* vapor-phase conversion of CoCl2 into Co(SiH2Cl)Cl3 via SiH2Cl2 oxidative addition: r²SCAN-D4//ωB97X-D3(BJ) (remark: the same calculation in ωB97M-V missed its lab check on transition metals' reaction enthalpies; a species has a lower, rearranged form; a species is a high-lying sextet, not what would really form) reaction enthalpy at 298 K 175.7 kJ/mol
* reaction Ni(acac)2 + HCOOH → Ni(HCOO)(acac) + Hacac in the gas phase, Hacac: acetylacetone (enol), acac: acetylacetonate: ωB97M-V//ωB97X-D3(BJ) (remark: this method missed its lab check on transition metals' reaction enthalpies; a ground state's spin is unsure) reaction enthalpy at 298 K 30.6 kJ/mol, Gibbs energy of reaction at 100 °C and 1 bar 23.6 kJ/mol, Gibbs energy of reaction at 200 °C and 1 bar 21.5 kJ/mol, Gibbs energy of reaction at 300 °C and 1 bar 19.5 kJ/mol, Gibbs energy of reaction at 400 °C and 1 bar 17.4 kJ/mol
* SiF2(OH)2 + H2O → SiF(OH)3 + HF (gas-phase protonolysis): CCSD(T)//ωB97X-D3(BJ) reaction enthalpy at 298 K 38.3 kJ/mol
* W(OH)Cl5 + H2O → W(OH)2Cl4 + HCl (gas-phase protonolysis): PBE0-D3(BJ)//ωB97X-D3(BJ) (remark: the same calculation in ωB97M-V missed its lab check on transition metals' reaction enthalpies) reaction enthalpy at 298 K -19.2 kJ/mol
* the gas-phase protolysis RuCl3I + HI → RuCl2I2 + HCl: CCSD(T)//ωB97X-D3(BJ) (remark: the same calculation in ωB97M-V missed its lab check on transition metals' reaction enthalpies; a ground state's spin is unsure) reaction enthalpy at 298 K -48.0 kJ/mol
* the gas-phase oxidative addition RhCl(CO) + SiHCl3 → RhH(SiCl3)Cl(CO): PW6B95-D3(BJ)//ωB97X-D3(BJ) (remark: the same calculation in ωB97M-V missed its lab check on transition metals' reaction enthalpies) reaction enthalpy at 298 K -171.9 kJ/mol
* GeCl(OCH3)3 + CH3OH → Ge(OCH3)4 + HCl (gas-phase protonolysis): r²SCAN-D4//ωB97X-D3(BJ) reaction enthalpy at 298 K 32.5 kJ/mol
* the gas-phase ligand exchange AlH(CH3)2 + Si(CH3)3(N(CH3)2) → AlH(N(CH3)2)(CH3) + Si(CH3)4: PBE0-D3(BJ)//ωB97X-D3(BJ) (remark: not checked against measurements) reaction enthalpy at 298 K -44.2 kJ/mol
* gas-phase [Cu(iPr-amd)] + NH2 ⟶ [Cu(CH3CH(CH3)NC(CH3)NC(CH3)CH3)] + NH3, iPr-amd: N,N'-diisopropylacetamidinate: PW6B95-D3(BJ)//ωB97X-D3(BJ) (remark: the same calculation in ωB97M-V missed its lab check on transition metals' reaction enthalpies) reaction enthalpy at 298 K -118.5 kJ/mol
* the gas-phase ligand exchange MoHF5 + AlH3 → MoH2F4 + AlH2F: CCSD(T)//ωB97X-D3(BJ) (remark: not checked against measurements; a species has a lower, rearranged form) reaction enthalpy at 298 K -147.6 kJ/mol
* gas-phase protolysis MoCp2Cl2 + N2H4 → Mo(NH2NH)Cp2Cl + HCl: PW6B95-D3(BJ)//ωB97X-D3(BJ) (remark: the same calculation in ωB97M-V missed its lab check on transition metals' reaction enthalpies) reaction enthalpy at 298 K 72.0 kJ/mol
* the gas-phase abstraction ScCp2Cl + CH3 → ScCp2 + CH3Cl: PW6B95-D3(BJ)//ωB97X-D3(BJ) (remark: the same calculation in ωB97M-V missed its lab check on transition metals' reaction enthalpies) reaction enthalpy at 298 K 130.0 kJ/mol
* the gas-phase ligand exchange Hf(N(CH3)2)4 + AlCl3 → Hf(N(CH3)2)3Cl + Al(N(CH3)2)Cl2: r²SCAN-D4//ωB97X-D3(BJ) (remark: not checked against measurements) reaction enthalpy at 298 K -67.4 kJ/mol
* the gas-phase ligand exchange WOF4 + SiH2I2 → WOF3I + SiH2FI: ωB97M-V//ωB97X-D3(BJ) (remark: not checked against measurements) reaction enthalpy at 298 K -13.3 kJ/mol, Gibbs energy of reaction at 100 °C and 1 bar -20.0 kJ/mol, Gibbs energy of reaction at 200 °C and 1 bar -21.8 kJ/mol, Gibbs energy of reaction at 300 °C and 1 bar -23.6 kJ/mol, Gibbs energy of reaction at 400 °C and 1 bar -25.4 kJ/mol
* abstraction by NH2 in the gas phase, Al(CH3CH(CH3)O)(CH3)2 + NH2 → Al(CH3C(CH3)O)(CH3)2 + NH3: PBE0-D3(BJ)//ωB97X-D3(BJ) reaction enthalpy at 298 K -67.9 kJ/mol
* the gas-phase ligand exchange TaHBr4 + AlH3 → TaH2Br3 + AlH2Br: PBE0-D3(BJ)//ωB97X-D3(BJ) (remark: not checked against measurements) reaction enthalpy at 298 K -17.8 kJ/mol